Simulation summary

Within DFT-HSE06, As₂Ga₃N₂Sb in P3m1 (remark: without LO-TO splitting) is found to have a top zone-centre optical mode of 681 1/cm. InGaS2 in Ima2 was studied in OFR2, where its hole effective mass (harmonic mean over directions) equals 0.476 mₑ. Fr2Li3I5 in C2/m was studied in DFT-r2SCAN, where its average volume per atom equals 41 Å^3/atom. rock-salt PbSe (shear strain of +1.8% between the [001] and [110] directions) was studied in PET-OMat-S (machine-learned potential) (remark: without LO-TO splitting), where its top zone-centre optical mode equals 31 1/cm. When unstrained PbSe (rock-salt, Fm-3m) is measured, the zone-centre TO phonon is 5.5 meV, or 44.4 cm⁻¹.